Compound	Space group	Case	Theory	Remark	Result
beta-Si3N4	P63/m	O on N's site next to a vacancy of N, in its lowest form at each charge	DFT-r2SCAN	the pair may not be bound; not checked against measurements	relaxation volume (charge +2, Fermi level at the valence band top) -2.0 Å³; relaxation volume (charge +2, Fermi level at the conduction band bottom) 2.6 Å³; slope of the formation energy with tensile biaxial strain in the (001) plane (charge +2, Fermi level at the valence band top) -101 meV/%; slope of the formation energy with tensile strain under uniaxial stress along [100] (charge +2, Fermi level at the valence band top, minimum over orientations) -99 meV/%; slope of the formation energy with tensile strain under uniaxial stress along [100] (charge +2, Fermi level at the valence band top, maximum over orientations) 61 meV/%
the reaction Ta(CH3)4Cl* + H* → Ta(CH3)3Cl* + CH4* on Al-terminated Al3Ta(110)	-	-	harmonic transition-state theory on r2SCAN+rVV10//rev-vdW-DF2	the same calculation in rev-vdW-DF2 missed its lab check on barriers; a lower path, on which other bonds change too, may exist; a lower minimum lies just before the saddle	log10 of the forward rate constant in s⁻¹ (200 °C, per site at unit coverages) 7.3; log10 of the forward rate constant in s⁻¹ (300 °C, per site at unit coverages) 8.4; log10 of the forward rate constant in s⁻¹ (400 °C, per site at unit coverages) 9.2
3C polytype of SiC (F-43m) with boron substituting for 6.25% of the silicon at a dopant density of 3.0×10²¹ cm⁻³	-	periodic charge-neutral doping, pristine r2SCAN lattice constants, SOC not included	HSE06 on r2SCAN geometries	not checked against measurements	band velocity relative to the undoped band's (corrected for the array's band folding, at the Fermi surface) 1.04; spectral weight kept by the unfolded band (at the Fermi surface) 90 %; share of the band on B (at the Fermi surface) 3.4 %; share of the band on the replaced atom before doping (at the Fermi surface) 1.8 %
the reaction SiI2CH2CHCH2* → CH2CHCH2* + SiI2* on Si-terminated PtSi(011) (axes b < a < c)	-	-	r2SCAN+rVV10//rev-vdW-DF2	not checked against measurements	reaction energy (each species adsorbed separately) 0.48 eV
interstitial O at the asymmetric 61.9° grain boundary (1 -5 5)/(-7 -1 1) (Σ17) in bcc Mo	-	site ranked 38 of 60 from the most stable by a learned potential, 0.71 solute atoms per nm²	PBEsol + Landauer transport	the same calculation in r2SCAN missed its lab check on pure metals' clean boundaries; may depend on the cell's size	specific resistance added to the clean boundary's 0.037 fΩ m²; specific resistance 0.936 fΩ m²; mean electron reflection probability (incident from the (1 -5 5) grain) 52.6 %; mean electron reflection probability (incident from the (-7 -1 1) grain) 55.0 %; Landauer conductance per area 0.5746 ×10¹⁵ S/m²
exchange reaction NbF₅(g) + AlCl₃(g) → NbClF₄(g) + AlCl₂F(g)	-	-	collision-limit rate theory on CCSD(T)//ωB97X-D3(BJ)	not checked against measurements; no saddle was found, and the real rate may be far lower; the pair may be trapped as a complex	log10 of an upper bound on the rate constant in cm³ molecule⁻¹ s⁻¹ (100 °C, high-pressure limit) -9.7; log10 of an upper bound on the rate constant in cm³ molecule⁻¹ s⁻¹ (200 °C, high-pressure limit) -9.6; log10 of an upper bound on the rate constant in cm³ molecule⁻¹ s⁻¹ (300 °C, high-pressure limit) -9.6; log10 of an upper bound on the rate constant in cm³ molecule⁻¹ s⁻¹ (400 °C, high-pressure limit) -9.5
adsorbed TaI on Si-terminated TaSi₂(10-12)	-	-	rev-vdW-DF2	-	net Bader charge on the adsorbate 0.52 e; work function change on adsorption (one adsorbate per 1.53 nm²) 0.04 eV; highest harmonic wavenumber of the adsorbate 213 cm-1
van der Waals heterostructure of monolayer WS₂ on polar monolayer Ga₂S₃ (α-In₂Se₃ structure)	-	2×2/√3×√3 interface, twist θ = 30°, polar sheet strained to commensurability, its P away from WS₂, contact on its CN = 6 side	rev-vdW-DF2 with spin-orbit coupling	not checked against measurements	valence band offset (WS2's edge minus the polar layer's) 1.273 eV; valence band edge of WS2 relative to the vacuum below the polar layer -4.396 eV; conduction band offset (WS2's edge minus the polar layer's) 1.260 eV; conduction band edge of WS2 relative to the vacuum below the polar layer -2.779 eV
wurtzite AlN	P63mc	Cd on Al's site, net spin 1 μB at charge 0 and 0 μB at charge -1	HSE06 + one-dimensional multiphonon theory	from an extrapolated curve; near or past the s-wave limit, so it only shows fast capture; such values missed their lab check badly, and real capture can be far faster	direct multiphonon capture cross-section at 300 K (hole capture at charge -1) 9e-14 cm²; direct multiphonon capture cross-section at 150 K (hole capture at charge -1) 1.4e-13 cm²; direct multiphonon capture cross-section at 450 K (hole capture at charge -1) 8e-14 cm²; direct multiphonon capture coefficient at 300 K (hole capture at charge -1) 8.4e-07 cm³/s; activation energy of the capture cross-section near 300 K (hole capture at charge -1) -0.01 eV
peroxide defect formed by hole self-trapping (charge state +2) in low-density a-InGaZnO₄ (5.24 g/cm³)	-	on atoms within a few Å of an O site at the top of the valence band, originally bonded to Ga at 1.88 Å, Zn at 1.94 Å, In at 2.01 Å, Fermi level at the conduction band minimum, against the perfect film	DFT-r2SCAN	a learned potential made the glass; not checked against measurements, and a related check on crystals missed; one site in one model; the holes would rather be in the valence band	formation energy (charge +2) 3.28 eV
reaction Al(C2H5)2(dmap)* → Al(C2H5)2* + dmap* on Al/Ni-terminated NiAl(110)	-	dmap: 1-dimethylamino-2-propoxide	harmonic transition-state theory on r2SCAN+rVV10//rev-vdW-DF2	the same calculation in rev-vdW-DF2 missed its lab check on barriers	log10 of the forward rate constant in s⁻¹ (200 °C) 3.7; log10 of the forward rate constant in s⁻¹ (300 °C) 5.4; log10 of the forward rate constant in s⁻¹ (400 °C) 6.6; log10 of the backward rate constant in s⁻¹ (300 °C, per site at unit coverages) 7.5; log10 of the reaction probability per collision from the gas (300 °C) 0.0
EtCp adsorbed on Ir(211)	-	-	optB88-vdW//rev-vdW-DF2	the same calculation in rev-vdW-DF2 missed its lab check	formation energy (against CH4(g) and H2(g)) 4.16 eV
Si₀.₅Ge₀.₅(100)-(2×1) with the dangling bond of every dimer atom saturated by one H	-	O atom (in C5H3F6O2; bonded to H and C; donating an H bond to O) of reacted hexafluoroacetylacetone (enol) (turned into C5H3F6O2 (with H from the slab, on Si)), surface concentration Γ = 0.82 nm⁻²	HSE06 ΔSCF on r2SCAN+rVV10 geometries	not checked against measurements; one random arrangement of the alloy; other products may be lower	core-level O 1s binding-energy shift (relative to O bonded to H and C in gaseous Hhfac) -2.31 eV
gaseous Bi(SH)3⁻	-	doublet, anion of: tris(sulfanyl)bismuth	ωB97X-D3(BJ)	-	zero-point energy 0.707 eV; lowest harmonic wavenumber 36 cm-1; highest harmonic wavenumber 2752 cm-1
SiO2 on Si(110)	-	Si dangling bond (backed by three Si, a centre of the Pb family) near the interface, 0.7 Å into the Si from interface 2, total charge 0, reaction: Si• + HF → Si-F + H	r2SCAN+rVV10	one path at one site in one model; the released atom ends up bonded, not free; an end point may not be fully relaxed; more than one step, with one saddle converged; the path dips below its start; not checked against measurements	forward barrier 0.68 eV
amorphous indium gallium zinc oxide with an atomic ratio of In:Ga:Zn = 2:1:2	-	O atom (bonded to 4 In; 2.47 Å from the defect) at an O vacancy (charge +2; the missing O was bonded to 3 In; nearest metals In at 2.5 Å, In at 2.5 Å, In at 2.5 Å, In at 3.3 Å and Zn at 3.4 Å)	HSE06 on r2SCAN geometries	such values missed their lab check; a learned potential made the glass; includes a lasting rearrangement of the glass	quadrupole coupling C_Q of ¹⁷O 2.94 MHz